Rh4Cu3YO12 (Im-3) by r²SCAN+U -> σ_abs/V for a small spherical nanoparticle in water at λ = 400–700 nm 12 μm²/μm³, σ_abs/V for a small spherical nanoparticle in water at λ = 700–1350 nm 3.2 μm²/μm³